At the DFT (PBEsol) level, ordered Si₀.₂₅Ge₀.₇₅O₂ [Immm] shows an average distance between Si and its 6 nearest neighbours of 1.809 Å.